We ran DFT (PBEsol) on MgCdZn4Se2Te4 (space group C222) and found that its lowest zone-centre optic mode frequency (negative when imaginary) is 40.16 cm-1.
When Mo₂IrRh (space group I4/mmm) is calculated with DFT (PBEsol), the lowest zone-centre optic mode frequency (negative when imaginary) is 145.7 cm-1, the 300 K lattice-scattering resistivity in the basal plane is 6.559 μΩ-cm, the c-axis resistivity due to electron-phonon scattering at 300 K is 6.977 μΩ-cm, the electron-phonon coupling parameter is 0.349 and the electronic MFP λ_e (T = 300 K) is 13.28 nm.
We ran DFT (PBEsol) on HgBe7S5Se3 (space group P3m1) and found that its lowest zone-centre optic mode frequency (negative when imaginary) is 27.96 cm-1.
When AuAlTe2 (space group I-42d) is calculated with DFT (PBEsol), the lowest zone-centre optic mode frequency (negative when imaginary) is 22.74 cm-1.
When Mg2TiSe4 (space group Fd-3m) (at 1.5 GPa) is calculated with PBEsol+U, the lowest zone-centre optic mode frequency (negative when imaginary) is 59.87 cm-1.
We ran r2SCAN meta-GGA on Cs₂SnCl₂I₂ (space group I4/mmm) (+0.8% (100) biaxial strain) and found that its lowest zone-centre optic mode frequency (negative when imaginary) is -81.29 cm-1.
We ran r2SCAN meta-GGA on TaAs (space group I4₁md) (uniaxial strain ∥ [001]: +1.5%, transverse dimensions constant) and found that its lowest zone-centre optic mode frequency (negative when imaginary) is 121.7 cm-1.
When BaB₂PbO₆ (space group R-3) (+2% (10-10) biaxial strain) is calculated with DFT (PBEsol), the lowest zone-centre optic mode frequency (negative when imaginary) is 71.48 cm-1, the average high-frequency dielectric constant is 3.992 and the orientationally averaged refractive index in the long-wavelength limit is 1.998.